Computed values

a-InGaZnO<sub>4</sub>, O atom (bonded to 2 In and 1 Zn; 3.77 Å from the defect) at interstitial H (charge +1; as a hydroxyl; nearest metals Zn at 2.2 Å, In at 2.5 Å, In at 2.6 Å, Ga at 2.6 Å and In at 2.7 Å)
functional: r2SCAN
remark: such values missed their lab check; a learned potential made the glass
quadrupole coupling C_Q of ¹⁷O: 3.37 MHz
field-gradient asymmetry η: 0.16